Computed values

1. dissociation of Mo(cyclo[CCHCHCHCH])* into Mo* and cyclo[CCHCHCHCH]* on the Si-terminated Mo5Si3(110) surface: rev-vdW-DF2 (remark: a much lower path may exist; DFT didn't follow the whole path) TS Mo···C distance (bond cleavage) 4.39 Å, ν‡ (magnitude of the imaginary frequency, fixed slab) 52 cm^-1, q_Bader(ads) at the TS -0.96 e, change in forward activation energy on including zero-point energy -0.03 eV
2. SiO2-covered Si(110) capped with HfO2, Si dangling bond (backed by three Si, a centre of the Pb family) with added H near the interface, distance from interface 4 0.6 Å, within Si, underside (110) face adjoining SiO2: r²SCAN (remark: one site in one model; a lower structure may be missing; the same calculation in HSE06 missed its lab check) energy change on passivation, with atoms exchanged with H2 molecules and the Fermi level at the centre of the silicon band gap (negative if energy is released) -1.10 eV
3. amorphous oxide with a metal composition of In:Ga:Zn = 2:1:1, Ga atom (bonded to 4 O; 3.75 Å from the defect) (the lower in shift of 2 such) at an O vacancy holding one H (charge -1; as H on metal; the missing O was bonded to 2 In and 1 Ga; nearest metals In at 2.0 Å, In at 2.1 Å, Ga at 2.1 Å, Zn at 2.7 Å and Zn at 3.2 Å): r²SCAN (remark: not checked against measurements; a learned potential made the glass; it may ionize in a larger cell; metals trap two of the electrons, and in HSE06 such forms are almost never as stable as charge +1; without the cell's charged background, about 0.2 eV higher per unit of positive charge; with the core hole its sign may differ) Ga 1s binding energy shift without final-state effects, relative to the Ga average in the defect-free film 0.00 eV, initial-state contribution to the Ga 1s binding energy shift, referenced to the same atom with no defect present -0.23 eV
4. BPSG with an atomic ratio B:P:Si = 3:2:14 (modeled as Si28B6P4O75), reaction B-O + CH3OH → B-OCH3 + H-O of one molecule with one B-O bond, one 1.35 Å bond screened for low product energy, nearest neighbours 3 O for the attacked B and 1 B plus 1 Si for the leaving O, whose bond angle is 155°: transition-state theory on r2SCAN+rVV10 (remark: not checked against measurements; the glass is a bond-switching model; a higher saddle may lie on the way; no tunnelling or back reaction) base-10 logarithm of the ZPE-inclusive rate prefactor in s⁻¹ at 900 °C 13.7
5. MgF2(110), ligand transfer F* + SOCl2 → Cl* + SOFCl, which hands Cl to a top Mg atom (originally bonded to 5 F), 1.58 nm² cell: transition-state theory on r2SCAN+rVV10 (remark: this method missed its lab check on barriers; a lower path may exist; the products lie above the transition state) log10 of the reaction rate per free site (s⁻¹) from the gas at 1 Torr and 250 °C -0.4, log10 of the reaction rate per free site (s⁻¹) from the gas at 1 Torr and 350 °C -0.2, log10 of the rate constant (s⁻¹) from the adsorbed state at 150 °C -1.2, log10 of the rate constant (s⁻¹) from the adsorbed state at 250 °C 1.5, log10 of the rate constant (s⁻¹) from the adsorbed state at 350 °C 3.3
6. SiH2Br_ad → SiHBr_ad + H_ad on the (010) facet of ScSi terminated by both Sc and Si (axis lengths c < a < b): rev-vdW-DF2 (remark: this method missed its lab check; a bond is so stretched that an adsorbate may be little more than its pieces; the saddle has no imaginary mode on a rigid slab; the top lies below the separated reactants or products) barrier height from the adsorbed reactant to the transition state 0.58 eV
7. periodic anatase TiO2/HfO2 (100) heterostructure, (m, n) = (2, 2) cation layers, stress σ = 0, space group P2/c: PBEsol (remark: not checked against measurements; functionals give different space groups) lowest zone-centre optical mode frequency (48-atom cell, LO–TO splitting neglected) 29 cm^-1, highest optical phonon frequency at q = 0 (48-atom cell, no non-analytical correction) 852 cm^-1
8. 4H-SiC [P63mc], vacancy-H pair (V(C)–H(i)), k-type C site, M = 1 μB (q = +2), M = 0 μB (q = +1), metastable structure at q = +2: HSE06 (remark: one charge is never the lowest (negative U); such values missed their lab check) relaxation energy in charge state +2, from the equilibrium geometry of charge state +1 0.82 eV, Huang–Rhys factor in charge state +2, starting from the geometry of charge state +1 20, effective phonon energy ħΩ in charge state +2, along the +2/+1 configuration coordinate 39 meV, relaxation energy in charge state +1, from the equilibrium geometry of charge state +2 0.82 eV, Huang–Rhys factor in charge state +1, starting from the geometry of charge state +2 18, effective phonon energy ħΩ in charge state +1, along the +2/+1 configuration coordinate 43 meV
9. InP, P-Se pair (P(In)–Se(P)), charge +1, atom: P with 3 P at 2.25 Å, part of the defect: r2SCAN ΔSCF (remark: such values missed their lab check, which had only other elements; one k-point can split like atoms by about 0.3 eV) ΔE_B(P 2p) relative to the perfect crystal 1.85 eV, P 2p BE shift due to initial-state effects, relative to the perfect lattice 1.56 eV, ΔE_B(P 2p) due to final-state effects (vs. the pristine host) 0.29 eV
10. Ga dangling bond (backed by two As and one O) with added SH near the interface of Al2O3 on Ga-terminated GaAs(001), distance into GaAs from interface 1: 0.7 Å (upper cation-terminated (001) face of GaAs, Al2O3 overlayer): r²SCAN (remark: one site in one model; the passivant also bonds to other atoms; this method missed its lab check) S-H bond length, charge state 0 1.340 Å, harmonic S-H stretch frequency at charge 0 2676 cm^-1, anharmonic S–H stretch-mode frequency at charge state 0 2573 cm^-1, harmonic S–deuterium stretch wavenumber, q = 0 1922 cm^-1, anharmonic fundamental S–²H stretch wavenumber, charge state 0 1868 cm^-1
11. 4H-SiC substrate with its polar faces covered by nitrided SiO2, O atom (bonded to 2 Si at 1.65 Å with an angle of 134°; 1.5 Å from the defect's centre; 0.9 Å into the amorphous SiO2 from the interface at the Si face (0001) of 4H-SiC) at an O vacancy with added H (charge 0; spin moment 1 μB; 1.6 Å into the amorphous SiO2 from the interface at the Si face (0001) of 4H-SiC) in a stack: PBEsol ΔSCF on HSE06 geometries (remark: atoms' shifts narrowly missed their lab check; one small model of the interface; the mean of any spin-split line; a lower structure may be missing) ΔBE (O 1s, same atom, with defect minus without) -0.08 eV
12. clean Ni(111) single-crystal surface, ordered monolayer of the carboxylic acid C13H10O2 (R-COOH → RCOO* + ½ H2, R = biphenyl-4-yl), 4.81 molecules/nm², 2 per cell: BEEF-vdW on rev-vdW-DF2 geometries (remark: this kind of calculation missed its lab check; such changes were mostly too negative) ΔWF upon coating -1.60 eV